In3N2P(1 0 0) (Imm2), film 7.4 angstroms in thickness | HSE06 | electron affinity 4.17 eV
hexagonal lanthanum oxysulphide(11-20), film 8.0 angstroms in thickness | LDA (remark: doubtful: it includes the strain energy of another functional's geometry) | surface energy 1.12 J/m²
ClH2O2Yb(0 1 0) (P21/m), film 3.5 angstroms in thickness | HSE06 (remark: doubtful: it includes the strain energy of another functional's geometry) | surface energy 0.22 J/m²
LaMgSn (P63/mmc), neutral Mg vacancy, 36-atom simulation cell, with respect to the elemental phases | PBEsol | formation energy 0.96 eV
As3CdCsMg3 (Pmm2), neutral Mg-on-Cd antisite defect, 32-atom simulation cell, with respect to the elemental phases | HSE06 (remark: doubtful: it includes the strain energy of another functional's geometry) | formation energy -0.83 eV
FePtCu (Imm2), (010) surface, 9.1 Å film | PBEsol | computed band gap 0.00 eV
thoreaulite (O6SnTa2), Nb dopant on a Sn site, on 1 of 4 sublattice sites | HSE06 | lattice constant a 17.40 Å | lattice constant b 4.848 Å | lattice constant c 5.569 Å | mean distance from the doped site to its 4 nearest neighbours 2.128 Å | change in volume per atom 0.340 %
InRhRuTi(1 1 0) (F-43m), film 4.4 angstroms in thickness | HSE06 | computed band gap 0.00 eV
NbS6SnW (Cm) | optB86b-vdW (remark: doubtful: it includes the strain energy of another functional's geometry) | formation energy -0.73 eV per atom
C40 chromium disilicide (P6222), Y dopant on a Cr site, 5.56% Y doping | r2SCAN | lattice constant a 4.433 Å | lattice constant c 6.338 Å | mean distance from the doped site to its 10 nearest neighbours 2.635 Å | change in volume per atom 3.425 %
Au2BaMgZn2 (C2/m), neutral O interstitial defect, 24-atom simulation cell, with respect to the elemental phases | r2SCAN | formation energy -3.44 eV
CuAl2-type NiTa2, Ti dopant on a Ni site, on 1 of 8 sublattice sites | PBEsol | density of states within about 0.4 eV of the Fermi level 0.937 states/eV per atom
Br6Cs2HgPd (I4/mmm), Cl dopant on a Br site (next to 1 Pd), on 1 of 24 sublattice sites | HSE06 | computed widest gap near the Fermi level 2.577 eV | computed gap between filled and empty levels 2.577 eV
Mg2CdZn3Te6 (P1), neutral Zn vacancy (site 2 of 3), 24-atom cell | N12-SX | computed widest gap near the Fermi level 1.624 eV | computed gap between filled and empty levels 0.000 eV | net spin moment of the cell 1.988 μB | largest spin moment on one atom 0.432 μB
Al2Ti(0 1 0) (Pmmn), film 9.4 angstroms in thickness | r2SCAN+rVV10 | work function 4.05 eV
CaPbGeO4 (Fdd2) | r2SCAN | formation energy -2.15 eV per atom
Ba3MgSe8Y3 (R-3m), neutral Mg-on-Se antisite defect (6-fold site), 30-atom simulation cell, with respect to the elemental phases | PBEsol | formation energy 6.08 eV
Br6MnNa2Pb (R3), neutral Na vacancy (site 1 of 2), 30-atom simulation cell, with respect to the elemental phases | r2SCAN+rVV10 (remark: doubtful: it includes the strain energy of another functional's geometry) | formation energy 3.92 eV
EuHBr (europium hydride bromide) (P4/nmm), (1 0 0)-oriented surface, film 10.1 angstroms in thickness | r2SCAN | net magnetic moment 2.33 μB per atom
Bi2La3Se, (10-10)-oriented film, thickness: approx. 12 Å, indexing: ordered cell, substitution: As for outermost Bi | PBEsol | density of states within about 0.2 eV of the Fermi level 0.777 states/eV per atom
RuV7(1 0 0) (I4/mmm), film 8.4 angstroms in thickness | PBEsol | surface energy 2.89 J/m²
C3Mo2Sm2 (C2/m) | r2SCAN | net magnetic moment 1.59 μB per atom
HfCuZn (P31m), In substituting for Zn, 1 in 9 | PBEsol | density of states within about 0.4 eV of the Fermi level 0.575 states/eV per atom
AlMoNi2 (P4/mmm) | WC | lowest optical phonon at the zone centre (negative if imaginary) 162.5 cm⁻¹
Al2Cu2HfPd2Zr (P-4m2), neutral Hf vacancy, calculated in a cell of 32 atoms | HSEsol | density of states within about 0.4 eV of the Fermi level 0.366 states/eV per atom
Ba2Cl2NiO10Te4 (P-1), neutral Te vacancy (3-fold site), calculated in a cell of 38 atoms | DSH | computed gap between filled and empty levels 1.824 eV | net spin moment of the cell 2 μB | largest spin moment on one atom 1.518 μB
BaF6Mo, (11-20)-oriented film, ~11 Å thick, indexed on the ordered crystal's axes | PBEsol | largest spin moment on one atom 1.366 μB
Mg3Au2In (Pmc21) | PBEsol | density of states within about 0.4 eV of the Fermi level 0.299 states/eV per atom | shear modulus (Hill average) 19.48 GPa | Young's modulus (Hill average) 52.79 GPa | Poisson's ratio (Hill average) 0.355 | longitudinal speed of sound in a polycrystal 3.226 km/s | transverse speed of sound in a polycrystal 1.530 km/s
HgTe7Zn6 (P1), neutral Te vacancy (site 5 of 7), 28-atom simulation cell, with respect to the elemental phases | HSE06 | formation energy 3.31 eV
Co2Ge2Zr (Fmmm) | SOGGA | volume 14.1 Å³ per atom
HfTi5Co4Li6 (Amm2) | PBEsol | volume 14.6 Å³ per atom
PdCu4Sb (F-43m), Co substituting for Cu, 1 in 16 | HSE06 (remark: doubtful: the cell isn't fully relaxed) | substitution energy 0.09 eV